First-principles data

[LAK on r2SCAN geometries] low-density a-InGaZnO4 (ρ = 5.53 g/cm³), Ga atom (bonded to 4 O; 3.79 Å from the defect) at an O vacancy (charge 0; the missing O was bonded to 1 Ga and 3 Zn; nearest metals Zn at 1.7 Å, Ga at 1.8 Å, Zn at 2.2 Å, Zn at 3.3 Å and Zn at 3.5 Å) (remark: such values missed their lab check; a learned potential made the glass): nuclear quadrupole coupling constant C_Q of ⁷¹Ga = 12.0 MHz